Calculated properties

Formula  Case  Theory  Remark  Effective coordination number (ECN) of Ba  Mean Ba bond length [angstrom]  Effective coordination number (ECN) of Hf  Mean Hf bond length [angstrom]  Effective coordination number (ECN) of O  Mean O bond length [angstrom]
vacancy-compensated Ba-doped HfO<sub>2</sub> (monoclinic, P21/c) with 6.25% Ba on cation sites and 3.12% vacancies on O sites  clamped to the polar phase's (111) plane at +2% biaxial strain, in its own lowest orientation, one quasi-random Hf30Ba2O62 cell  r²SCAN+rVV10  the monoclinic phase is strongly distorted  7.0  2.669  5.9  2.106  3.0  2.109